Crystal & Symmetry & System & Functional & Remark & γ$_{surf}$ [J m⁻²] \\
\hline
eta2-AlCu & C2/m & (100) surface, 5.9 Å film & GGA-PBEsol & - & 1.63 \\
(11$\bar{2}$0) ordered Cd$_{0.5}$Zn$_{0.5}$S surface & P3m1, #156 & thickness t = 8.0 Å & PET-MAD-S 1.6 (machine-learned potential) & - & 0.38 \\
Cd4S2SeTe & Cm & (010) surface, 10.7 Å film & PET-OMat-S+D3(BJ) (machine-learned potential) & - & 0.39 \\
CoAl6 & Immm & (010) surface, 3.8 Å film & MEAM (force field) & - & 0.87 \\
(110) rocksalt PbSe surface & Fm$\bar{3}$m, #225 & thickness t = 8.8 Å & PET-MAD-S 1.6 (machine-learned potential) & - & 0.28 \\
(001) AlO$_{4}$P surface & P2$_{1}$, #4 & thickness t = 4.5 Å & GGA-PBEsol & - & 0.46 \\
(010) SiTi surface & Cmmm, #65 & thickness t = 4.1 Å & GGA-PBE & doubtful: it includes the strain energy of another functional's geometry & 1.00 \\
AgAl & R-3m & (10-10) surface, 5.9 Å film & PET-MAD-S 1.6 (machine-learned potential) & - & 1.01 \\
Sc3InN4 & R-3m & (11-20) surface, 6.4 Å film & GGA-PBE & doubtful: it includes the strain energy of another functional's geometry & 2.13 \\
Co2NiSi6 & I4/mmm & (100) surface, 5.6 Å film & GGA-PBEsol & - & 1.90 \\
(010) TaTi surface & Cmmm, #65 & thickness t = 13.9 Å & GGA-PBEsol & doubtful: it includes the strain energy of another functional's geometry & 2.24 \\
BAlN2 & Pmn21 & (010) surface, 20.2 Å film & GGA-PBEsol & - & 5.66 \\